Simulation summary

Q: What does mBEEF give for Fe on the Mg site in MgLa2GeO6 (R-3) (1 out of 4) (remark: doubtful: it includes the strain energy of another functional's geometry)?
A: The ΔE_sub is 3.8 eV.

Q: What does r2SCAN meta-GGA give for Ga on the Al site in Ag7Al (Fm-3m) (1 out of 4)?
A: The ΔE_sub is 0.2 eV.

Q: What does r2SCAN meta-GGA give for Sn on the Sc site in YScAl2N4 (P2/m) (1 out of 4)?
A: The ΔE_sub is 5.9 eV.

Q: What does r2SCAN meta-GGA give for Bi substituting for Sn in RhSn2 (I4/mcm) (1 in 16)?
A: The ΔE_sub is 0.6 eV.